First-principles data

Within r2SCAN+rVV10, Y3As2Te (P-3m1) is found to have an interband imaginary permittivity ε″ at 0.5 eV of 0.71, an interband imaginary permittivity ε″ at 0.75 eV of 18, an interband imaginary permittivity ε″ at 1 eV of 11, an interband imaginary permittivity ε″ at 1.25 eV of 4.3, an interband imaginary permittivity ε″ at 1.5 eV of 2.8 and an interband imaginary permittivity ε″ at 2 eV of 4.3.
Within DFT-r2SCAN, AgScZn₁₄ (Amm2, #38) is found to have an interband imaginary permittivity ε″ at 3 eV of 12 and an interband imaginary permittivity ε″ at 5 eV of 3.0.